Calculated properties

Sc2InAl2GaN6 (Pm); SevenNet-l3i5 (machine-learned potential); shear modulus (VRH average) 85.36 GPa; modulus of elasticity (Hill average) 224.3 GPa; highest Γ-point phonon frequency of the simulation cell 683.0 cm-1; mixing enthalpy with respect to Pm Sc2InGa3N6 and Pm Sc2InAl3N6 10.15 meV/atom; isotropic Poisson ratio (VRH) 0.314; aggregate compressional wave velocity VP 7.605 km/s
Ni2CuAl (P4/mmm); EAM (force field) (remark: doubtful: it relaxed to a cell whose proportions differ from the given one's by over 8%); shear modulus (VRH average) 31.83 GPa; modulus of elasticity (Hill average) 82.05 GPa; second-order elastic constant C11 88.30 GPa; second-order elastic constant C12 59.76 GPa; second-order elastic constant C13 51.71 GPa; second-order elastic constant C33 81.83 GPa
Hf1 Mg1 Pt1 Rh1 (I-4m2); PET-OMat-S (machine-learned potential); shear modulus (VRH average) 60.30 GPa; modulus of elasticity (Hill average) 160.7 GPa; second-order elastic constant C11 213.8 GPa; second-order elastic constant C12 112.4 GPa; second-order elastic constant C13 143.2 GPa; second-order elastic constant C33 215.8 GPa
Al4 As1 N1 P2 (R3m); PET-OMat-S (machine-learned potential); shear modulus (VRH average) 37.94 GPa; modulus of elasticity (Hill average) 99.35 GPa; second-order elastic constant C11 129.9 GPa; second-order elastic constant C12 66.88 GPa; second-order elastic constant C13 49.89 GPa; second-order elastic constant C33 193.7 GPa
ordered CuInSe0.5S0.5Te (C2); DFT (PBEsol); shear modulus (VRH average) 21.91 GPa; modulus of elasticity (Hill average) 58.44 GPa; isotropic Poisson ratio (VRH) 0.334; aggregate compressional wave velocity VP 3.885 km/s; transverse sound velocity vt of the polycrystalline aggregate 1.941 km/s; Debye temperature from elastic constants 219.4 K
Ca2 In2 O5 (I-42m); MACE-MPA-0 (machine-learned potential); shear modulus (VRH average) 25.66 GPa; modulus of elasticity (Hill average) 70.61 GPa; second-order elastic constant C11 109.0 GPa; second-order elastic constant C12 73.20 GPa; second-order elastic constant C13 90.97 GPa; second-order elastic constant C33 158.1 GPa
Ti4ZnInN2 (P-6m2); PET-MAD-S 1.6 (machine-learned potential); shear modulus (VRH average) 90.12 GPa; modulus of elasticity (Hill average) 221.6 GPa; second-order elastic constant C11 259.3 GPa; second-order elastic constant C12 68.31 GPa; second-order elastic constant C13 84.22 GPa; second-order elastic constant C33 236.1 GPa
MgLaNO (Pmc21); DFT (PBEsol); shear modulus (VRH average) 26.86 GPa; modulus of elasticity (Hill average) 72.92 GPa; isotropic Poisson ratio (VRH) 0.358; aggregate compressional wave velocity VP 4.933 km/s; transverse sound velocity vt of the polycrystalline aggregate 2.322 km/s
Sc4SnN2Se (P-6m2); MACE-MPA-0 (machine-learned potential); shear modulus (VRH average) 75.60 GPa; modulus of elasticity (Hill average) 185.0 GPa; second-order elastic constant C11 216.2 GPa; second-order elastic constant C12 73.50 GPa; second-order elastic constant C13 55.96 GPa; second-order elastic constant C33 203.5 GPa
Sn2Ge7Si (P1); DFT (PBEsol); shear modulus (VRH average) 41.04 GPa; modulus of elasticity (Hill average) 100.9 GPa; highest Γ-point phonon frequency of the simulation cell 366.6 cm-1; mixing enthalpy with respect to I-4 Ge9Si and I-4 Sn9Si 20.04 meV/atom; isotropic Poisson ratio (VRH) 0.229; Vickers hardness (empirical model) 6.197 GPa
Pt2Ni2AgIrAl6 (I4mm); PET-OMat-S (machine-learned potential); shear modulus (VRH average) 47.23 GPa; modulus of elasticity (Hill average) 129.3 GPa; highest Γ-point phonon frequency of the simulation cell 349.7 cm-1; isotropic Poisson ratio (VRH) 0.369; aggregate compressional wave velocity VP 4.850 km/s; transverse sound velocity vt of the polycrystalline aggregate 2.213 km/s
ordered Hf0.5Zr1.5Ni (P4mm); PET-OMat-S (machine-learned potential); shear modulus (VRH average) 36.80 GPa; modulus of elasticity (Hill average) 99.89 GPa; second-order elastic constant C11 181.7 GPa; second-order elastic constant C12 80.13 GPa; second-order elastic constant C13 98.88 GPa; second-order elastic constant C33 135.3 GPa
Al1 Ca1 Cl6 In1 (P312); HISS; shear modulus (VRH average) 6.66 GPa; modulus of elasticity (Hill average) 17.81 GPa; second-order elastic constant C11 37.54 GPa; second-order elastic constant C12 22.10 GPa; second-order elastic constant C13 11.75 GPa; second-order elastic constant C33 17.55 GPa
InGaAlP3 (Cm); PET-OMAD-S+D3(BJ) (machine-learned potential); shear modulus (VRH average) 36.91 GPa; modulus of elasticity (Hill average) 96.05 GPa; isotropic Poisson ratio (VRH) 0.301; Vickers hardness (empirical model) 5.573 GPa; aggregate compressional wave velocity VP 5.721 km/s; transverse sound velocity vt of the polycrystalline aggregate 3.052 km/s
Cd1 Se3 Sr2 (Immm); MACE-MPA-0 (machine-learned potential); shear modulus (VRH average) 17.53 GPa; modulus of elasticity (Hill average) 46.67 GPa; isotropic Poisson ratio (VRH) 0.332; aggregate compressional wave velocity VP 3.721 km/s; transverse sound velocity vt of the polycrystalline aggregate 1.867 km/s; Debye temperature from elastic constants 203.2 K
Ga2 O1 Ti6 (Fm-3m); DFT (PBEsol); shear modulus (VRH average) 56.46 GPa; modulus of elasticity (Hill average) 150.4 GPa; isotropic Poisson ratio (VRH) 0.332; aggregate compressional wave velocity VP 6.280 km/s; transverse sound velocity vt of the polycrystalline aggregate 3.152 km/s; Debye temperature from elastic constants 432.9 K
ordered Ba0.5Ca0.5WO4 (I-4); r2SCAN meta-GGA; shear modulus (VRH average) 29.40 GPa; modulus of elasticity (Hill average) 77.54 GPa; highest Γ-point phonon frequency of the simulation cell 934.2 cm-1; mixing enthalpy with respect to I41/a BaWO4 and I41/a CaWO4 35.19 meV/atom; isotropic Poisson ratio (VRH) 0.319; aggregate compressional wave velocity VP 4.218 km/s
LiNi4Sb (F-43m); PET-OMat-S (machine-learned potential); shear modulus (VRH average) 48.79 GPa; modulus of elasticity (Hill average) 130.2 GPa; second-order elastic constant C11 182.2 GPa; second-order elastic constant C12 104.7 GPa; second-order elastic constant C44 56.94 GPa; isotropic Poisson ratio (VRH) 0.334
Be1 Mg3 S4 (P-43m); DFT (PBEsol); shear modulus (VRH average) 24.36 GPa; modulus of elasticity (Hill average) 65.10 GPa; second-order elastic constant C11 86.27 GPa; second-order elastic constant C12 56.26 GPa; second-order elastic constant C44 33.71 GPa; highest Γ-point phonon frequency of the simulation cell 478.0 cm-1
La1 Si2 Sr1 (Cmcm); PET-OMAD-S (machine-learned potential); shear modulus (VRH average) 33.81 GPa; modulus of elasticity (Hill average) 82.37 GPa; isotropic Poisson ratio (VRH) 0.218; aggregate compressional wave velocity VP 4.564 km/s; transverse sound velocity vt of the polycrystalline aggregate 2.741 km/s; Debye temperature from elastic constants 304.4 K
Al2 S1 Sn1 (I-42d); PET-OMAD-S (machine-learned potential); shear modulus (VRH average) 22.23 GPa; modulus of elasticity (Hill average) 58.59 GPa; second-order elastic constant C11 72.29 GPa; second-order elastic constant C12 46.71 GPa; second-order elastic constant C13 42.27 GPa; second-order elastic constant C33 74.83 GPa
ordered Cd0.5Zn0.5Se0.25Te0.75 (P-4m2); Stillinger-Weber (force field); shear modulus (VRH average) 22.83 GPa; modulus of elasticity (Hill average) 59.76 GPa; second-order elastic constant C11 80.18 GPa; second-order elastic constant C12 32.24 GPa; second-order elastic constant C13 41.70 GPa; second-order elastic constant C33 77.61 GPa
Ni1 Ru1 Sc2 (P4/mmm); HSE06 hybrid DFT; shear modulus (VRH average) 65.37 GPa; modulus of elasticity (Hill average) 167.9 GPa; second-order elastic constant C11 248.7 GPa; second-order elastic constant C12 87.57 GPa; second-order elastic constant C13 65.02 GPa; second-order elastic constant C33 238.2 GPa
Hg2 Te3 Zn1 (I-4m2); DFT (PBEsol); shear modulus (VRH average) 16.49 GPa; modulus of elasticity (Hill average) 44.03 GPa; second-order elastic constant C11 70.27 GPa; second-order elastic constant C12 24.98 GPa; second-order elastic constant C13 37.89 GPa; second-order elastic constant C33 58.01 GPa